Calculated properties

formula, symmetry, case, method, result
Y4CTe2(001) surface, C2/m, 21.8 Å slab, r2SCAN+SOC, computed band gap 0.0 eV
Mg3Hf2TiN6 (magnesium hafnium titanium nitride), C2/m, "neutral Mg_Hf defect, 36-atom supercell", PBEsol, computed max. energy gap near EF 0.940 eV; computed HOMO-LUMO energy gap ΔEHL 0.000 eV